DFT results

crystal & space group & case & functional & remark & result \\
\hline
IrAl & Pm3̄m, #221 & unsupported (100) film with a thickness of 1.05 nm, made, conduction along [011] at 300 K, 7 layers of atoms, each face ending in aluminum & DFT (r2SCAN) & not checked against measurements; magnetic here, unlike the bulk, perhaps spuriously & ballistic conductance per width (Fermi level shifted by -0.2 eV) 5.36 G₀/nm; ballistic conductance per width (Fermi level shifted by -0.1 eV) 5.26 G₀/nm; ballistic conductance per width (Fermi level shifted by +0.1 eV) 6.11 G₀/nm; ballistic conductance per width (Fermi level shifted by +0.2 eV) 6.95 G₀/nm \\
iridium & Fm3̄m, #225 & unsupported (111) film with a thickness of 0.67 nm, made, thickness: 3 atomic layers, top-side adsorbate: ordered N at 7.8 atoms/nm², temperature: 300 K, transport direction: [101̄] & PBEsol on rescaled r²SCAN geometries & not checked against measurements & ballistic conductance per width 11.5 G₀/nm; ballistic conductance per cross-sectional area 1.34 ×10¹⁵ S/m²; ratio to the bulk's ballistic conductance per area 0.654; ratio to the bulk's conductivity (at the same constant relaxation time) 0.409; ratio to the clean film's ballistic conductance (along the same crystal direction) 0.627 \\
ruthenium & P6₃/mmc, #194 & unsupported (0001) film with a thickness of 1.07 nm, made, 5-layer slab at 300 K, current in the [11̄00] direction & PBEsol + non-self-consistent spin-orbit coupling on rescaled r²SCAN geometries & not checked against measurements & ballistic conductance per width (Fermi level shifted by -0.2 eV) 22.0 G₀/nm; ballistic conductance per width (Fermi level shifted by -0.1 eV) 23.3 G₀/nm; ballistic conductance per width (Fermi level shifted by +0.1 eV) 24.9 G₀/nm; ballistic conductance per width (Fermi level shifted by +0.2 eV) 24.7 G₀/nm \\
MoP & P-6m2 & free-standing 1.11 nm thick (0001) film, 7 atomic layers, both faces Mo-terminated, with 5.5 N atoms/nm² adsorbed in an ordered layer on the top face, 300 K, current along [1-100] & PBEsol on rescaled r²SCAN geometries & not checked against measurements & ballistic conductance per width 7.37 G₀/nm; ballistic conductance per cross-sectional area 0.517 ×10¹⁵ S/m²; ratio to the bulk's ballistic conductance per area 0.834; ratio to the bulk's conductivity (at the same constant relaxation time) 0.360; ratio to the clean film's ballistic conductance (along the same crystal direction) 0.742 \\
copper & Fm3̄m, #225 & unsupported (111) film with a thickness of 1.24 nm, made, thickness: 6 atomic layers, top-side adsorbate: ordered O at 9 atoms/nm², temperature: 300 K, transport direction: [12̄1] & DFT (r2SCAN) & not checked against measurements; magnetic here, unlike the bulk, perhaps spuriously; functionals differ widely on its moments & ballistic conductance per width (Fermi level shifted by -0.2 eV) 12.7 G₀/nm; ballistic conductance per width (Fermi level shifted by -0.1 eV) 13.4 G₀/nm; ballistic conductance per width (Fermi level shifted by +0.1 eV) 12.7 G₀/nm; ballistic conductance per width (Fermi level shifted by +0.2 eV) 13.3 G₀/nm \\
nickel disilicide & Fm3̄m, #225 & unsupported (111) film with a thickness of 3.11 nm, made, atomic layers: 30, termination: Si on Ni (both faces), unrelaxed first interlayer spacing: 0.78 Å, temperature: 300 K, current direction: [101̄] & RPBE on rescaled r²SCAN geometries & not checked against measurements & ballistic conductance per width (Fermi level shifted by -0.2 eV) 18.5 G₀/nm; ballistic conductance per width (Fermi level shifted by -0.1 eV) 20.0 G₀/nm; ballistic conductance per width (Fermi level shifted by +0.1 eV) 20.6 G₀/nm; ballistic conductance per width (Fermi level shifted by +0.2 eV) 23.2 G₀/nm \\
tantalum & Im3̄m, #229 & unsupported (110) film with a thickness of 2.34 nm, made, 10-layer slab at 300 K, current in the [11̄1̄] direction & PBEsol on rescaled r²SCAN geometries & not checked against measurements & ballistic conductance per width 43.1 G₀/nm; ballistic conductance per cross-sectional area 1.44 ×10¹⁵ S/m²; ratio to the bulk's ballistic conductance per area 0.798; ratio to the bulk's conductivity (at the same constant relaxation time) 0.638 \\
nickel monosilicide & Pnma, #62 & unsupported (010) film with a thickness of 1.34 nm, made, 8-layer slab at 300 K, current in the [100] direction & DFT (r2SCAN) & not checked against measurements & ballistic conductance per width 10.3 G₀/nm; ballistic conductance per cross-sectional area 0.598 ×10¹⁵ S/m²; ratio to the bulk's ballistic conductance per area 0.924; ratio to the bulk's conductivity (at the same constant relaxation time) 0.656 \\
Mo & Im-3m & free-standing 1.18 nm thick (111) film, 13 atomic layers, 300 K, current along [1-21] & DFT (r2SCAN) & not checked against measurements & ballistic conductance per width 7.23 G₀/nm; ballistic conductance per cross-sectional area 0.473 ×10¹⁵ S/m²; ratio to the bulk's ballistic conductance per area 0.397; ratio to the bulk's conductivity (at the same constant relaxation time) 0.141 \\
ruthenium aluminide & Pm3̄m, #221 & unsupported (100) film with a thickness of 0.75 nm, made, 5 atomic layers, Al-terminated on both sides, ordered H adlayer of 5.6 atoms/nm² on the top surface, T = 300 K, transport along [011] & PBEsol on rescaled r²SCAN geometries & not checked against measurements & ballistic conductance per width 5.30 G₀/nm; ballistic conductance per cross-sectional area 0.552 ×10¹⁵ S/m²; ratio to the bulk's ballistic conductance per area 0.403; ratio to the bulk's conductivity (at the same constant relaxation time) 0.376; ratio to the clean film's ballistic conductance (along the same crystal direction) 1.14 \\
rhodium & Fm3̄m, #225 & unsupported (100) film with a thickness of 0.95 nm, made, 5-layer slab at 300 K, current in the [011] direction & DFT (r2SCAN) & not checked against measurements & ballistic conductance per width (Fermi level shifted by -0.2 eV) 23.0 G₀/nm; ballistic conductance per width (Fermi level shifted by -0.1 eV) 21.9 G₀/nm; ballistic conductance per width (Fermi level shifted by +0.1 eV) 22.9 G₀/nm; ballistic conductance per width (Fermi level shifted by +0.2 eV) 23.0 G₀/nm \\
tungsten & Im3̄m, #229 & unsupported (110) film with a thickness of 0.67 nm, made, thickness: 3 atomic layers, top-side adsorbate: ordered Cl at 7 atoms/nm², temperature: 300 K, transport direction: [001] & RPBE on rescaled r²SCAN geometries & not checked against measurements; the adsorbed atoms are so close that they probably repel and overlap & ballistic conductance per width 8.29 G₀/nm; ballistic conductance per cross-sectional area 0.947 ×10¹⁵ S/m²; ratio to the bulk's ballistic conductance per area 1.05; ratio to the bulk's conductivity (at the same constant relaxation time) 0.620; ratio to the clean film's ballistic conductance (along the same crystal direction) 0.724 \\
copper dialuminide & I4/mcm, #140 & unsupported (110) film with a thickness of 0.99 nm, made, 9-layer slab, Al-terminated on both sides, outermost Al–Al interlayer spacing 1.35 Å before relaxation, transport along [11̄1̄] at 300 K & PBEsol on rescaled r²SCAN geometries & not checked against measurements & ballistic conductance per width 12.4 G₀/nm; ballistic conductance per cross-sectional area 0.969 ×10¹⁵ S/m²; ratio to the bulk's ballistic conductance per area 0.986; ratio to the bulk's conductivity (at the same constant relaxation time) 0.781 \\
nickel monoaluminide & Pm3̄m, #221 & unsupported (100) film with a thickness of 1.86 nm, made, conduction along [011] at 300 K, 13 layers of atoms, each face ending in aluminum & DFT (r2SCAN) & not checked against measurements & ballistic conductance per width (Fermi level shifted by -0.2 eV) 24.4 G₀/nm; ballistic conductance per width (Fermi level shifted by -0.1 eV) 23.6 G₀/nm; ballistic conductance per width (Fermi level shifted by +0.1 eV) 24.4 G₀/nm; ballistic conductance per width (Fermi level shifted by +0.2 eV) 24.4 G₀/nm \\
scandium trialuminide & Pm3̄m, #221 & unsupported (110) film with a thickness of 0.72 nm, made, conduction along [11̄0] at 300 K, 5 layers of atoms, each face ending in aluminum & DFT (r2SCAN) & not checked against measurements & ballistic conductance per width (Fermi level shifted by -0.2 eV) 4.96 G₀/nm; ballistic conductance per width (Fermi level shifted by -0.1 eV) 6.02 G₀/nm; ballistic conductance per width (Fermi level shifted by +0.1 eV) 6.08 G₀/nm; ballistic conductance per width (Fermi level shifted by +0.2 eV) 6.02 G₀/nm \\
Al & Fm-3m & free-standing 1.83 nm thick (110) film, 13 atomic layers, 300 K, current along [1-10] & PBEsol on rescaled r²SCAN geometries & not checked against measurements & ballistic conductance per width (Fermi level shifted by -0.2 eV) 29.9 G₀/nm; ballistic conductance per width (Fermi level shifted by -0.1 eV) 30.4 G₀/nm; ballistic conductance per width (Fermi level shifted by +0.1 eV) 34.2 G₀/nm; ballistic conductance per width (Fermi level shifted by +0.2 eV) 34.0 G₀/nm \\
niobium arsenide & I4₁md, #109 & unsupported (001) film with a thickness of 0.59 nm, made, thickness: 4 atomic layers, termination: asymmetric (Nb on top), top-side adsorbate: ordered F at 8.3 atoms/nm², temperature: 300 K, transport axis: in-plane <100> with the lower conductance & DFT (r2SCAN) & not checked against measurements; magnetic here, unlike the bulk, perhaps spuriously; functionals differ widely on its moments & ballistic conductance per width (Fermi level shifted by -0.2 eV) 2.95 G₀/nm; ballistic conductance per width (Fermi level shifted by -0.1 eV) 2.52 G₀/nm; ballistic conductance per width (Fermi level shifted by +0.1 eV) 1.80 G₀/nm; ballistic conductance per width (Fermi level shifted by +0.2 eV) 1.89 G₀/nm \\
titanium disilicide & Fddd, #70 & unsupported (111) film with a thickness of 0.87 nm, made, a < b < c, 14 atomic layers thick, both surfaces Si-terminated, cut 0.28 Å above the next Si plane, T = 300 K, transport along [101̄] & RPBE on rescaled r²SCAN geometries & not checked against measurements; partly reconstructed from the ideal cut & ballistic conductance per width (Fermi level shifted by -0.2 eV) 5.16 G₀/nm; ballistic conductance per width (Fermi level shifted by -0.1 eV) 4.54 G₀/nm; ballistic conductance per width (Fermi level shifted by +0.1 eV) 4.34 G₀/nm; ballistic conductance per width (Fermi level shifted by +0.2 eV) 4.06 G₀/nm \\
niobium & Im3̄m, #229 & unsupported (110) film with a thickness of 0.23 nm, made, 1 atom thick, at 300 K, current in the [11̄1̄] direction & RPBE on rescaled r²SCAN geometries & not checked against measurements & ballistic conductance per width 7.42 G₀/nm; ballistic conductance per cross-sectional area 2.43 ×10¹⁵ S/m²; ratio to the bulk's ballistic conductance per area 1.32; ratio to the bulk's conductivity (at the same constant relaxation time) 1.41 \\
rhodium aluminide & Pm3̄m, #221 & unsupported (110) film with a thickness of 0.63 nm, made, thickness: 3 atomic layers, top-side adsorbate: ordered N at 8 atoms/nm², temperature: 300 K, transport direction: [001] & DFT (r2SCAN) & not checked against measurements; magnetic here, unlike the bulk, perhaps spuriously; functionals differ widely on its moments; the adsorbed layer is unstable against desorbing as molecules & ballistic conductance per width 6.32 G₀/nm; ballistic conductance per cross-sectional area 0.775 ×10¹⁵ S/m²; ratio to the bulk's ballistic conductance per area 1.65; ratio to the bulk's conductivity (at the same constant relaxation time) 1.15; share of the ballistic conductance in the majority spin channel 50 %; ratio to the clean film's ballistic conductance (along the same crystal direction) 0.934 \\